{"formula": "alpha-Al2O3", "sg": "R-3c", "case": "F on O's site next to interstitial H, charge 0, atom: F with 3 Al at 1.76 to 2.16 Å and 1 O at 2.25 Å, part of the defect", "xc": "HSE06 ΔSCF on r2SCAN geometries", "remark": "such values missed their lab check, which had only other elements", "core-level F 1s binding-energy shift (relative to F on O's site at charge +1) [eV]": -2.59}
{"formula": "(0001) face of beta-Si3N4 bearing 6.0 NH2 and 6.0 NH species per square nanometre", "case": "F atom (bonded to Hf; accepting an H bond from N; one of 2 alike) of intact adsorbed HfF4, at a coverage of 0.67/nm²", "xc": "r2SCAN ΔSCF on r2SCAN+rVV10 geometries", "remark": "not checked against measurements", "core-level F 1s binding-energy shift (relative to F bonded to Hf in gaseous HfF4) [eV]": -3.79, "initial-state part of the F 1s shift (relative to F bonded to Hf in gaseous HfF4) [eV]": -2.45, "final-state (screening) part of the F 1s shift (relative to F bonded to Hf in gaseous HfF4) [eV]": -1.34}
{"formula": "H–Si(110) (one Si–H bond per top-layer atom)", "case": "F atom (bonded to Si of the surface; one of 2 alike) of reacted F2 (split into 2 × F (on Si)), at a coverage of 0.80/nm²", "xc": "r2SCAN ΔSCF on r2SCAN+rVV10 geometries", "remark": "not checked against measurements; other products may be lower", "core-level F 1s binding-energy shift (relative to F bonded to F in gaseous F2) [eV]": -6.16, "initial-state part of the F 1s shift (relative to F bonded to F in gaseous F2) [eV]": -3.33, "final-state (screening) part of the F 1s shift (relative to F bonded to F in gaseous F2) [eV]": -2.83}
{"formula": "Ru(0001)-(2×2) with 0.25 ML of O in hcp sites", "case": "F atom (bonded to B; one of 2 alike) of intact adsorbed BF3, at a coverage of 0.99/nm²", "xc": "r2SCAN ΔSCF on r2SCAN+rVV10 geometries", "remark": "not checked against measurements", "core-level F 1s binding-energy shift (relative to F bonded to B in gaseous BF3, after adding the adsorbate-free surface's work function) [eV]": -4.34, "initial-state part of the F 1s shift (relative to F bonded to B in gaseous BF3, after adding the adsorbate-free surface's work function) [eV]": -1.93, "final-state (screening) part of the F 1s shift (relative to F bonded to B in gaseous BF3, after adding the adsorbate-free surface's work function) [eV]": -2.41}
{"formula": "surface-hydroxylated m-HfO2(-111) (2.3 OH_t and 2.3 OH_br per nm²)", "case": "F atom (bonded to C, and to Hf of the surface) of intact adsorbed CF4, at a coverage of 0.76/nm²", "xc": "HSE06 ΔSCF on r2SCAN+rVV10 geometries", "remark": "not checked against measurements", "core-level F 1s binding-energy shift (relative to F bonded to C in gaseous CF4) [eV]": -0.97}
{"formula": "clean Mo(110)", "case": "F atom (bonded to H, and to Mo of the surface) of intact adsorbed HF, at a coverage of 0.89/nm²", "xc": "PBEsol ΔSCF on r2SCAN+rVV10 geometries", "remark": "not checked against measurements; at best metastable, as a reacted form is lower", "core-level F 1s binding-energy shift (relative to F bonded to H in gaseous HF, after adding the adsorbate-free surface's work function) [eV]": -3.53}
{"formula": "clean RuAl(110) slab", "case": "F atom (bonded to Al and Ru of the surface; one of 3 alike) of reacted hexafluorobutadiene (split into 3 × F (on Al and Ru) and C4F3 (on Al and Ru)), at a coverage of 1.00/nm²", "xc": "PBEsol ΔSCF on r2SCAN+rVV10 geometries", "remark": "not checked against measurements; other products may be lower", "core-level F 1s binding-energy shift (relative to F bonded to C in gaseous C4F6, 1.35 Å from its heavy neighbour, after adding the adsorbate-free surface's work function) [eV]": -4.64}
{"formula": "OH-terminated α-cristobalite SiO2(101) bearing 4.9 single Si–OH groups per square nanometer", "case": "F atom (in C2H5F4W; bonded to W) of the adsorbed product of the step O-WF5* + BEt3 → O-WEtF4* + BEt2F (earlier: WF6 binds at O-H and loses F as HF), at a coverage of 0.61/nm²", "xc": "PBEsol ΔSCF on r2SCAN+rVV10 geometries", "remark": "not checked against measurements; the product may have lower forms; less sure, as electrons probably drifted into a level that the hole pulls down", "core-level F 1s binding-energy shift (relative to F bonded to W in gaseous WF6) [eV]": -1.44}
{"formula": "a-InGaZnO4 with OH coverage of 6.9 nm⁻²", "case": "F atom (bonded to Ga of the surface; accepting an H bond from O) of reacted HF (split into F (on Ga) and H (on O)), at a coverage of 0.86/nm²", "xc": "PBEsol ΔSCF on r2SCAN+rVV10 geometries", "remark": "not checked against measurements; one small patch, and a learned potential made the glass; the surface is metastable, as it has a lower form; other products may be lower", "core-level F 1s binding-energy shift (relative to F bonded to H in gaseous HF) [eV]": -5.10}
{"formula": "4H-SiC", "sg": "P6_3mc", "case": "nearest-neighbor F(C)–P(C) pair, 4H polytype, charge +2, on the C site with 4 Si at 1.89 Å, atom: F with 2 Si at 1.80 to 1.82 Å, part of the defect", "xc": "HSE06 ΔSCF on r2SCAN geometries", "remark": "such values missed their lab check, which had only other elements", "core-level F 1s binding-energy shift (relative to F on C's site at charge +1) [eV]": 0.42}
{"formula": "clean NiAl(110) slab", "case": "F atom (bonded to 2 Al of the surface; one of 2 alike) of reacted XeF2 (split into Xe (with no bond to the surface) and 2 × F (on Al)), at a coverage of 1.08/nm²", "xc": "r2SCAN ΔSCF on r2SCAN+rVV10 geometries", "remark": "not checked against measurements; other products may be lower", "core-level F 1s binding-energy shift (relative to F bonded to Xe in gaseous XeF2, after adding the adsorbate-free surface's work function) [eV]": -1.57, "initial-state part of the F 1s shift (relative to F bonded to Xe in gaseous XeF2, after adding the adsorbate-free surface's work function) [eV]": 0.87, "final-state (screening) part of the F 1s shift (relative to F bonded to Xe in gaseous XeF2, after adding the adsorbate-free surface's work function) [eV]": -2.44}
{"formula": "pristine CoSi2(111) terminated by a complete Si–Co–Si triple layer", "case": "F atom (in F4Mo; bonded to Mo, and to Si of the surface) of reacted MoF6 (split into F4Mo (on Co and Si) and 2 × F (on Si)), at a coverage of 0.91/nm²", "xc": "RPBE ΔSCF on r2SCAN+rVV10 geometries", "remark": "not checked against measurements; other products may be lower", "core-level F 1s binding-energy shift (relative to F bonded to Mo in gaseous MoF6, after adding the adsorbate-free surface's work function) [eV]": -2.32}
{"formula": "bare Ir(111)", "case": "F atom (bonded to C; one of 3 alike) of intact adsorbed CF3, coverage 0.98 per nm²", "xc": "RPBE ΔSCF on r2SCAN+rVV10 geometries", "remark": "not checked against measurements", "core-level F 1s binding-energy shift (relative to F bonded to H in gaseous HF, after adding the adsorbate-free surface's work function) [eV]": -3.41}